Computed values

r2SCAN meta-GGA gives MgAg₂ZnAl (space group P3m1) a wavelength at the reflectance minimum of 730 nm and a reflectivity at the bottom of the spectral dip of 35 %. r2SCAN meta-GGA predicts that ZrNiCuGa (space group F4̄3m) has a wavelength at the reflectance minimum of 520 nm and a reflectivity at the bottom of the spectral dip of 40 %. r2SCAN+rVV10 predicts that Ba₂RhP (space group Amm2) has a wavelength at the reflectance minimum of 570 nm and a reflectivity at the bottom of the spectral dip of 40 %. r2SCAN meta-GGA gives PtSi (space group Cmcm) a wavelength at the reflectance minimum of 620 nm and a reflectivity at the bottom of the spectral dip of 44 %.